First-principles data

With r2SCAN, we obtain for a neutral Te vacancy (VTe) (site 2 of 3) in MgSn4Te5 [C2/m] (supercell size: 30 atoms) an average outward relaxation of the first-neighbor shell around the defect of -0.166 Å and a largest atomic shift in the host crystal of 0.562 Å.
With r2SCAN, we obtain for MgHgTe2 [P3m1] an a-axis lattice constant of 4.615 Å and a c lattice constant of 7.514 Å.
With PBEsol, we obtain for a neutral B vacancy (Vac_B) (site 1 of 3) in VW3Cr2B4 [C2] (supercell size: 30 atoms) (remark: doubtful: it relaxed to a cell whose proportions differ from the given one's by over 8%) a density of states within about 0.4 eV of the Fermi energy of 0.550 states/eV per atom.
Calculations on a (10-10) film of Sc3Pt2Ga3 (ca. 12 Å thick, in the ordered crystal's own setting, outermost Pt sites occupied by Ir) with HISS yield a vacuum work function of 3.3 eV.
With r2SCAN, we obtain for TiCo7Al8 [Cmmm] (dopant pair: middle) (remark: doubtful) a density of states within about 0.4 eV of the Fermi energy of 0.374 states/eV per atom, a spin polarization near the Fermi level of 32.80 %, a net spin magnetisation per cell of 5.678 μ_B and a maximum site-projected spin moment of 0.979 μ_B.
With PET-OMAD-S+D3(BJ) (machine-learned potential), we obtain for AlGaN2 [P3m1] a ΔEf of -1.1 eV atom⁻¹.
Calculations on the (100) surface of BaPtAuBiSb [P21/m] (9.8 Å film) with r2SCAN yield a density of states within about 0.2 eV of the Fermi energy of 0.398 states/eV per atom.
Calculations on TaW7 [P-4m2] with r2SCAN yield an a-axis lattice constant of 5.077 Å and a c lattice constant of 5.077 Å.
Calculations on the (101) face of Ba4AsP [P4/mmm] (17.6 Å slab) with PBEsol yield a density of states within about 0.2 eV of the Fermi energy of 0.801 states/eV per atom.
Calculations on a neutral Cu-on-Lu antisite in LaLuCu2O2Se2 [P4mm] (32-atom cell, from the pure elements) with SevenNet-0 (machine-learned potential) yield an E_f of 7.1 eV.
Calculations on the (110) face of V5Cr4 [I4/mmm] (12.3 Å slab) with HSE06 (remark: doubtful: it includes the strain energy of another functional's geometry) yield an E_surf of 3.1 J m-2.
Calculations on the (010) face of BiMnSe3 [P2_1/m] (3.6 Å slab) with PBEsol yield a magnetic moment of 0.8 μ_B/atom.
Calculations on AgCu7 [P2/m] with BEEF-vdW yield a density of states within about 0.4 eV of the Fermi energy of 0.283 states/eV per atom.
Calculations on the (101) face of Sr2La4Sn3O2 [I4/mmm] (9.7 Å slab) with r2SCAN+rVV10 yield an ionisation energy of 2.6 eV.
Calculations on the (010) surface of LaAs2 [P21/c] (13.7 Å film) with HSE06 (remark: doubtful) yield a vacuum work function of 3.3 eV.
With r2SCAN+D3(BJ), we obtain for a sheet of AgNCO [P2_1/m] (3 ML) a conduction band minimum below the vacuum level of 4.3 eV.
Calculations on the (001) face of Ba2HfO4 [I4/mmm] (6.7 Å slab) with PBEsol yield an ionisation energy of 3.8 eV.
With LDA, we obtain for a neutral In vacancy (VIn) (site 1 of 3) in Mg2In5Bi [Pbam] (32 atoms per supercell, pure elements as reference) (remark: doubtful: it includes the strain energy of another functional's geometry) an E_f of 0.5 eV.
With HSE06, we obtain for Ba2AuSb [Fm-3m] a volume per atom of 35 Å3/atom.
With rMS-RPBEl, we obtain for a neutral Pd vacancy (VPd) (next to 2 In, 8 Pd and 2 Ti) in TiPd6In [P4/mmm] (supercell size: 32 atoms) a density of states within about 0.4 eV of the Fermi energy of 0.479 states/eV per atom.
Calculations on a neutral O vacancy (VO) (next to 3 Pt) in a sheet of SnPt2O6 (27 atoms per supercell, pure elements as reference) with GAM (remark: doubtful: it includes the strain energy of another functional's geometry) yield an E_f of 1.5 eV.
With r2SCAN+rVV10, we obtain for CdI2-type NiO2 a volume per atom of 10 Å3/atom.
With r2SCAN, we obtain for the (010) face of ZnGePAs [Cc] (7.8 Å slab) an ionisation energy of 5.4 eV.
With r2SCAN, we obtain for In2Al5AsSb6 [Imm2] a calculated width of the largest electronic gap close to EF of 1.033 eV and a calculated ε(lowest unoccupied) − ε(highest occupied) of 1.033 eV.